H_i near Al₂O₃/In-terminated InAs(001), 2.1 Å into the InAs from interface 2, the lower cation-terminated (001) face of InAs against Al2O3, bonded to 1 As at charge +1, bonded to 1 In at charge -1 | TASK (remark: one site in one model; shallow levels aren't counted; includes a wider rearrangement of the stack) | equilibrium defect charge state across the full band gap of InAs: 1 e